Simulation summary

| Compound | Space group | Method | Result |
|---|---|---|---|
| RbCeO(AsO4) | C2/c | r2SCAN | calculated min. direct gap 2.27 eV |
| C19H20INO3 | P1 | HSE06 | calculated min. direct gap 2.01 eV; calculated band gap with SOC 2.01 eV; calculated minimum direct band gap with spin-orbit coupling 2.01 eV |
| MoFeO4F | P4/nmm | HSE06 | calculated min. direct gap 3.30 eV |
| Rb2SiS3 | C2/m | HSE06 | calculated min. direct gap 4.00 eV; calculated band gap with SOC 3.91 eV |
| UNaFr2Cl6 | Fm-3m | HSE06 | calculated min. direct gap 2.87 eV |
| K3Bi2(PO4)3 | C2/c | HSE06 | calculated min. direct gap 5.35 eV; calculated band gap with SOC 4.53 eV; calculated minimum direct band gap with spin-orbit coupling 4.54 eV |
| BiBa2 | P4/nmm | HSE06 | calculated min. direct gap 0.65 eV; calculated band gap with SOC 0.31 eV |
| Ag2TeBr6 | R-3 | HSE06 | calculated min. direct gap 2.93 eV; calculated band gap with SOC 2.52 eV; calculated minimum direct band gap with spin-orbit coupling 2.65 eV |
| C4H12F3FeN2O4S | P-1 | HSE06 | calculated min. direct gap 3.99 eV |
| Tc2SrF11 | I4/mcm | HSE06 | calculated min. direct gap 0.65 eV |
| Hg2K2TeO6 | C2/m | HSE06 | calculated min. direct gap 1.98 eV; calculated band gap with SOC 1.95 eV; calculated minimum direct band gap with spin-orbit coupling 1.95 eV |
| AgCs2F5 | P4/mmm | HSE06 | calculated min. direct gap 1.88 eV |
| TcC4H6S4 | C2/m | r²SCAN+rVV10 | calculated min. direct gap 1.76 eV |
| MnWO3Cl2 | Cmcm | HSE06 | calculated min. direct gap 3.35 eV; calculated band gap with SOC 3.33 eV |
| C2H8Br2Si2 | Pbca | HSE06 | calculated min. direct gap 6.00 eV; calculated band gap with SOC 5.95 eV |
| Tl5Te2Cl | I4/mcm | HSE06 | calculated min. direct gap 0.24 eV; calculated band gap with SOC 0.09 eV; calculated minimum direct band gap with spin-orbit coupling 0.10 eV |